Computed values

With MACE-MPA-0 (machine-learned potential), we obtain for Co1 Ir1 Mo2 (P3m1, trigonal) a cell volume per atom of 14.0 Å3/atom.

With PBEsol, we obtain for C4 Ta2 Ti1 V1 (C2/m, monoclinic) a formation enthalpy of -0.69 eV per atom.

Calculations on ordered Ge2.5Si0.5N4 (F-43m, cubic) (-3% (001) biaxial strain) with PBEsol (remark: doubtful) yield a hole eff. mass (directional harmonic avg.) of 0.691 m_e.

With r²SCAN, we obtain for O9 Pb1 Sr2 Ti3 (P4/mmm, tetragonal) ((001) in-plane biaxial strain of +1%, no out-of-plane cell relaxation) an elastic strain energy of 2.974 meV/atom and a mean biaxial stress (tension positive) of 4.286 GPa.